Calculated properties

## NaOCN (R3m)
DD-RSH-CAM results
calculated DD-RSH-CAM minimum direct gap minus fundamental gap: 0.19 eV